Calculations on the (110) surface plane of bcc tungsten (4.5 Å thin film) with optB88-vdW (remark: doubtful: it includes the strain energy of another functional's geometry) yield a surface energy per unit area of 3.2 J/m2. Experimentally, W (Im-3m) has a mean surface energy of 2.9 J/m² (crystal-vapor).